First-principles data

reactant complex of the gas-phase abstraction Pt(MeCp)(CH3)3 + O → Pt(cyclo[C(CH2)CHCHCHCH])(CH3)3 + OH, on the triplet surface by ωB97X-D3(BJ) -> C-H distance (bond that the reaction breaks) 1.10 Å, C-H Mayer bond order (bond that the reaction breaks) 0.94, O-H distance (bond that the reaction forms) 2.44 Å, O-H Mayer bond order (bond that the reaction forms) 0.00
gas-phase abstraction Ru(acac)3 + OH → Ru(CH3C(O)CHC(CH2)O)(acac)2 + H2O, acac: acetylacetonate by ωB97X-D3(BJ) -> C-H distance (reacting bond in the first reactant) 1.10 Å, C-H Mayer bond order (reacting bond in the first reactant) 0.96, Hirshfeld charge on the Ru in the first reactant 0.57 e, Hirshfeld charge on the C at the reaction site in the first reactant -0.11 e